Q: What does HSE06 on r²SCAN geometries give for a Ga atom (bonded to 4 O; 3.72 Å from the defect) at an O vacancy holding one H (charge +1; as H on metal; the missing O was bonded to 2 Ga and 1 Zn; nearest metals Ga at 1.7 Å, Zn at 1.8 Å, Ga at 3.0 Å, Zn at 3.5 Å and Zn at 3.5 Å) in amorphous ternary oxide containing gallium and zinc in a mole ratio of 1 to 5 (remark: such values missed their lab check; a learned potential made the glass; includes a lasting rearrangement of the glass)?
A: The quadrupole coupling C_Q of ⁷¹Ga is 18.5 MHz.

Task: estimate the HSE06 (relaxed in HSE06) result for an interstitial O2 molecule in a-InGaO with In:Ga = 1:1 (remark: a learned potential made the glass; not checked against measurements, and a related check on crystals missed).
Answer: standard deviation over sites beside voids of the effective correlation energy U 0.52 eV

Q: What does r²SCAN+rVV10 give for BF3 adsorbed on Si(100)-(2×1), with one NH2 and one H on each dimer, and every NH2 on the same side of the row (coverage 0.85 per nm², intact)?
A: The shortest bond from adsorbate B to surface N is 1.61 Å and the largest change in B-F bond length on adsorption is 0.083 Å.

Task: estimate the PBEsol on HSE06 geometries result for a Si–O defect pair (Si_Ga–O_i) in monoclinic Ga2O3 (charge 0, spin 1/2, on the Ga site with 4 O at a mean 1.84 Å, about C1 symmetry, nucleus: O with 1 Si at 1.76 Å, 2 Ga at 1.92 to 2.02 Å and 1 O at 2.01 Å, 2.01 Å from the atom with the most spin) (remark: this charge is never the stable one).
Answer: isotropic ¹⁷O hyperfine coupling a -44.4 MHz, axial ¹⁷O hyperfine coupling b (A∥ = a + 2b) -45.2 MHz and net spin on the atom (in its Voronoi cell) 0.263 electrons

Q: What does rev-vdW-DF2 give for HfCp(NMe2)3 adsorbed on bare C54-TiSi2(001) (coverage 0.64 per nm², intact) (remark: not checked against measurements; partly dissociated, with a bond stretched by over 18%; the thin slab distorts; the surface is metastable, as it has a lower form)?
A: The adsorption energy (negative if bound) is -1.78 eV.

Task: estimate the HSE06 result for a Pt substitutional on Si (Pt_Si) in beta-Si3N4 (space group P63/m) (in its lowest form at each charge) (remark: not checked against measurements).
Answer: lowest principal value of the elastic dipole (positive if it expands the crystal) (charge 0) -3.1 eV, middle principal value of the elastic dipole (positive if it expands the crystal) (charge 0) 7.3 eV and highest principal value of the elastic dipole (positive if it expands the crystal) (charge 0) 22.7 eV

Q: What does optB88-vdW//rev-vdW-DF2 give for the reaction HI* + O* → OH* + I* on Al/Co-terminated CoAl(110) (remark: the same calculation in rev-vdW-DF2 missed its lab check; no saddle was found on the path)?
A: The energy of the proposed path's top above the separately adsorbed reactants is 0.09 eV.

Task: estimate the HSE06 on r²SCAN+rVV10 geometries result for antipolar orthorhombic (Pbca) Hf0.5Zr0.5O2 with Ga on 6.25% of the cation sites and compensating vacancies on 1.56% of the O sites (clamped to the polar phase's (111) plane at +3% biaxial strain, in its own lowest orientation, one quasi-random Hf15Zr15Ga2O63 cell) (remark: not checked against measurements).
Answer: calculated band gap (counting any defect levels) 5.4 eV

Task: estimate the optB88-vdW//rev-vdW-DF2 result for SiCH3 on the (111) surface of iridium (remark: the same calculation in rev-vdW-DF2 missed its lab check).
Answer: formation energy (against CH4(g), SiH4(g) and H2(g)) -2.00 eV

Q: What does r²SCAN+rVV10 give for the reaction OH* + MeSH → SMe* + H2O (MeSH = methanethiol) on non-crystalline SiO2 with 4.1 surface OH groups per square nanometer (1.45 nm² cell) (remark: not checked against measurements; one patch of a glass that a learned potential made; the reference surface relaxed to a lower form; the slab has a lower form)?
A: The reaction energy (from the separated reactants to the adsorbed products) is 0.32 eV, the reaction energy (from the separated reactants to the separated products) is 0.76 eV and the desorption energy of the gaseous product is 0.44 eV.

Task: estimate the B3LYP-D4/C-PCM result for the second transition state in the aqueous cleavage of the Si-O bond of Si(OSiH3)2Cl-OSiH3 (a cluster model of SiO2) by HF with H3O⁺ (3 further explicit waters, etchant at 1 mol/L, its parts already together, associative path; at this point: H transfer).
Answer: Si-O distance (bond to the leaving group) 1.796 Å and magnitude of the imaginary frequency 465 cm-1

Task: estimate the HSE06 on r²SCAN geometries result for an In atom (neighbours O at 2.14, 2.17, 2.18, 2.22, 2.28 and 2.36 Å; nearest metal Zn at 3.12 Å; 5.7 Å from the defect) at an O vacancy (charge +1; the missing O was bonded to 3 In and 1 Ga; nearest metals In at 2.0 Å, In at 2.1 Å, In at 2.4 Å, Ga at 2.4 Å and Ga at 2.9 Å) in amorphous InGaZnO4 (remark: not checked against measurements; a learned potential made the glass; this method's Ga and In couplings were 30 to 70% too small in two measured radicals; the isotropic part lacks core polarization; this form is never the stable one in HSE06).
Answer: isotropic ¹¹⁵In hyperfine coupling 72.8 MHz, principal ¹¹⁵In hyperfine value (smallest in size) 69.7 MHz, principal ¹¹⁵In hyperfine value (middle in size) 69.9 MHz and principal ¹¹⁵In hyperfine value (largest in size) 78.8 MHz

Q: What does a collision-limit estimate on ωB97M-V//PBE0-D3(BJ) give for the gas-phase reaction SiH2(NHtBu)2 → SiH(NHtBu)2 + H (remark: not checked against measurements)?
A: The log10 of an upper bound on the high-pressure rate constant in s⁻¹ (200 °C) is -26.8, the log10 of an upper bound on the high-pressure rate constant in s⁻¹ (300 °C) is -19.1 and the log10 of an upper bound on the high-pressure rate constant in s⁻¹ (400 °C) is -13.8.

Task: estimate the HISS result for interstitial H near the Al2O3/GaN(0001) interface (5.1 Å into the amorphous Al2O3 from interface 1, the Ga face, (0001), of GaN against Al2O3, bonded to 1 O at charge +1, bonded to 1 Al at charge -1) (remark: one site in one model; includes a wider rearrangement of the stack; the H stays a proton, with its electrons on the stack's own atoms; the same calculation in HSE06 missed its lab check).
Answer: effective correlation energy U (charge 0) -4.12 eV

Task: estimate the r²SCAN with a full core hole result for an O atom (neighbours Ga at 1.83 Å (which has 4 O), Zn at 1.88 Å (4 O), In at 2.02 Å (5 O)) in a-In–Ga–Zn–O with cation ratio In:Ga:Zn = 4:2:3 (defect-free, quenched sample 2, 1 eV broadening, energy scale calibrated to ZnO's measured peak) (remark: such values missed their lab check; a learned potential made the glass).
Answer: onset of the O K-edge absorption (where the cross-section reaches 0.25 Mb) 532.00 eV, centroid of the O K-edge absorption (over 528 to 548 eV) 538.84 eV, peak energy of the O K-edge absorption (1st of 2 peaks) 536.3 eV and peak energy of the O K-edge absorption (2nd of 2 peaks) 545.0 eV

Q: What does r²SCAN-D4//ωB97X-D3(BJ) give for bond scission in a free AlCl3(C2H4) molecule to form AlCl3 and C2H4 (remark: not checked against measurements)?
A: The bond dissociation energy at 0 K is 0.58 eV.

Task: estimate the rev-vdW-DF2 result for Mo on Te's site beside a vacancy of Te across the layer in free-standing monolayer 2H-MoTe2 (remark: not checked against measurements).
Answer: binding energy (positive if they attract) (between neutral defects) 0.77 eV

Q: What does HSE06 on r²SCAN+rVV10 geometries give for a free-standing (010) slab of polar orthorhombic (Pca21) HfO2 with 6 cation layers (polar axis c, 1×2 cell, bare) (remark: not checked against measurements; the k-mesh can miss a band edge)?
A: The ionisation energy (mean of both faces) is 8.16 eV, the electron affinity (mean of both faces) is 2.76 eV and the calculated band gap (counting any surface states) is 5.4 eV.

Task: estimate the ωB97M-V/SMD//B3LYP-D4 result for the aqueous cleavage of the Si-H bond of Si(BH3⁻)(SiH3)(OH)-H (a cluster model of silicon with boron) by HF2⁻ (3 further explicit waters, etchant at 1 mol/L, direct path with no adduct) (remark: this method missed its lab check; continuum solvation is poor at so high a charge).
Answer: Gibbs energy barrier at 25 °C (largest rise from the reactants or any minimum reached first) 95.9 kJ/mol, log10 of the Eyring rate per bond in s⁻¹ (25 °C, 1 mol/L of etchant) -4.0 and log10 of the second-order Eyring rate constant per bond in L mol⁻¹ s⁻¹ (25 °C, dilute limit) -4.0

Q: What does ωB97M-V//ωB97X-D3(BJ) give for gaseous CuCp (name: (cyclopentadienyl)copper) (remark: not checked against measurements)?
A: The vertical ionization energy is 7.67 eV, the adiabatic ionization energy is 7.52 eV and the vertical electron affinity is 0.58 eV.

Task: estimate the rev-vdW-DF2//r²SCAN+rVV10 result for the reaction Hf* + 4 F* + 3 Al(CH3)3(g) → Hf vacancy + HfF(CH3)3(g) + 3 AlF(CH3)2(g) at a top Hf atom (originally bonded to 6 F) on amorphous HfF4 model (1.39 nm² cell) (remark: r2SCAN+rVV10 missed its lab check on which materials etch; one site of one small amorphous model).
Answer: overall reaction energy per atom removed 2.97 eV

Task: estimate the ωB97M-V with measured sublimation enthalpies and rev-vdW-DF2's formation energy of the solid result for the reaction NiCp2(g) + 4 SiH3Cl(g) → NiSi2(s) + 2 CpH(g) + 2 SiCl2(g) + 5 H2(g) (remark: this method missed its lab check).
Answer: reaction enthalpy at 298 K 0.63 eV

Task: estimate the r2SCAN result for Ge on B's site in cubic BAs (space group F-43m) (charge +1) (remark: such values missed their lab check, which had only other elements).
Answer: initial-state B 1s binding-energy shift from the perfect crystal (mean over 11 atoms 3.4 Å from the defect's centre) 0.45 eV

Task: estimate the r2SCAN result for an O atom (bonded to 2 In and 2 Zn; 3.31 Å from the defect) at interstitial H (charge +1; as a hydroxyl; nearest metals In at 2.5 Å, In at 2.7 Å, In at 2.7 Å, Zn at 2.8 Å and Zn at 3.0 Å) in a-In–Ga–Zn–O with cation ratio In:Ga:Zn = 5:1:6 (remark: such values missed their lab check; a learned potential made the glass; the sign means little, as η is near 1).
Answer: quadrupole coupling C_Q of ¹⁷O -1.96 MHz and field-gradient asymmetry η 0.94